{"compound": "MnAgAl2", "space_group": "P4/mmm", "method": "MS-B86bl", "density of states within about 0.2 eV of the Fermi level [states/eV per atom]": 0.379, "mean Fermi velocity [10⁵ m/s]": 5.486, "spin polarisation near the Fermi level [%]": 12.90, "largest spin moment on one atom [μB]": 2.656}
{"compound": "SrCuSn2", "space_group": "No. 63", "method": "SOGGA", "density of states within about 0.2 eV of the Fermi level [states/eV per atom]": 0.337}